Calculated properties

r2SCAN+rVV10 gives NbTiSi4 in F222, No. 22 a calculated bandgap of 0.0 eV. r2SCAN predicts that Fe8MoLi4 in I4/m, No. 87 has a magnetic moment per atom of 1.6 Bohr magnetons per atom. HSE06 gives SnCdAg2Se2S2 in C2, No. 5 a calculated minimum direct band gap of 1.02 eV. a search for surface states (r2SCAN+rVV10) gives Be2MgSe3 in Imm2, No. 44 (remark: may differ on a face or cut of like energy) a calculated surface electronic gap from a semilocal exchange-correlation functional of 2.92 eV. r2SCAN gives the (100) NbLi3Se4 surface in Pna21, No. 33 an ionization energy of 5.8 eV. r2SCAN gives Ti2ZrSc2C4 in C2/m, No. 12 a density of 4.54 g/cm^3, an energy of cohesion of 6.76 eV per atom and a total density of states (TDOS) at E_F of 0.326 per eV per atom. r2SCAN gives Re4Mo2V3N8 in P-6m2, No. 187 a bulk modulus B of 381 GPa. r2SCAN gives the (10-11) surface of Ti5Si3O in P63/mcm a γ_surf of 2.2 J/m^2. r2SCAN predicts that In4Hf8N5 in R-3m, No. 166 has a rigidity modulus of 89 GPa and an E of 225 GPa. HSE06 gives Ga5Zn4CsTe3Se3S6 in P1, No. 1 a calculated minimum direct band gap of 3.00 eV and a calculated band gap including spin-orbit coupling of 2.85 eV. r2SCAN+rVV10 gives Zr3Si3TeSe2 in P4/nmm, No. 129 an enthalpy of formation of -1.1 eV per atom. r2SCAN gives α-Sn3Co a bulk modulus B of 52 GPa. r2SCAN gives the (111) surface of CaPt12Zn3 in Im-3m (remark: on (111), O next to Ca and Pt, H to Pt) a DFT-r2SCAN energy of side-by-side H2O dissociation products of -0.68 eV. r2SCAN0 predicts that W11OsAl8O48 in P1, No. 1 has a calculated minimum direct band gap of 3.67 eV, a calculated band gap including spin-orbit coupling of 3.65 eV, a density of 5.18 g/cm^3 and a formation energy ΔE_cp relative to the most competing phases of 36 meV atom⁻¹. r2SCAN+D4 gives the (0001) MoBTe3 surface in P-3m1, No. 164 an ionization energy of 4.9 eV. r2SCAN gives the (100) surface of Ba2NiRhP2 in Cmc21 a γ_surf of 0.6 J/m^2.